Calculations on a (10-10)-oriented Y6Pt7Zn surface (R-3) with r2SCAN yield a surface energy of 1.16 J/m2. With r2SCAN, we obtain for the (110) surface of PtCu3N (Pm-3m) a surface energy of 1.68 J/m2. With r2SCAN, we obtain for a (10-10)-oriented TaNbN2 surface (P6_3mc) a surface energy of 2.59 J/m2. With r2SCAN, we obtain for a (101)-oriented ScInSiO5 surface (Pnma) a surface energy of 0.79 J/m2. With r2SCAN, we obtain for the (021) surface of SmCo2RuB2 (Cmmm) a surface energy of 2.21 J/m2. With r2SCAN, we obtain for a (11-20)-oriented Ti2Mo2Tc2Al surface (R-3m) a surface energy of 2.45 J/m2. With r²SCAN+rVV10, we obtain for the (110) surface of half-Heusler TiCoSb (F-43m) (no spin) a surface energy of 2.17 J/m2. With r2SCAN, we obtain for a (100)-oriented Ac3Se4 surface (I-43d) a surface energy of 0.62 J/m2. With r2SCAN, we obtain for the (001) surface of GeS2 (P21/c) a surface energy of 0.02 J/m2. With PBEsol, we obtain for a (100)-oriented Ti2GaAl4Ge surface (C2/m) a surface energy of 1.71 J/m2. With r²SCAN+rVV10, we obtain for a (012)-oriented TaNbO5 surface (Pmc2_1) a surface energy of 1.03 J/m2. Calculations on a (230)-oriented Al4Sb3As surface (Pmn2_1) with r²SCAN+rVV10 yield a surface energy of 0.73 J/m2. With r2SCAN, we obtain for a (211)-oriented A15 Mo3Os surface (Pm-3n) a surface energy of 3.20 J/m2. With r2SCAN, we obtain for a (11-20)-oriented TiNbMo surface (P3m1) a surface energy of 2.36 J/m2. With r2SCAN, we obtain for the (010) surface of Ti2TcAl (Cmcm) a surface energy of 2.34 J/m2. Calculations on the (211) face of khatyrkite (CuAl2) with PBEsol yield a surface energy of 1.34 J/m2. Calculations on a (110)-oriented Li8Ag32IF39 surface (P4) with r2SCAN yield a surface energy of 0.46 J/m2. Calculations on a (001)-oriented RhSb surface (Pnma) with r2SCAN yield a surface energy of 1.02 J/m2. With r2SCAN, we obtain for a (1-20)-oriented AgInZrF8 surface (P-1) a surface energy of 0.42 J/m2. Calculations on a (001)-oriented Mg3Ta4O12F2 surface (P2_1/c) with r2SCAN yield a surface energy of 1.05 J/m2. Calculations on a (010)-oriented LiZn6RuMo16O56 surface (P1) with r2SCAN yield a surface energy of 0.16 J/m2. Calculations on a (2-10)-oriented TaNb38O40 surface (P1) with r2SCAN yield a surface energy of 1.67 J/m2. Calculations on a (10-10)-oriented ScMo3 surface (P3m1) with r2SCAN yield a surface energy of 2.27 J/m2. Calculations on a (10-1)-oriented Ir5Si4 surface (P2/m) with r2SCAN yield a surface energy of 1.84 J/m2.